Calculated properties

Pt2Ce [Fd-3m, No. 227] by revPBE+D3 => formation energy from the elements -0.91 eV/atom
ZnHo2BaO5 [Pnma, No. 62] by r2SCAN0 => formation energy from the elements -3.24 eV/atom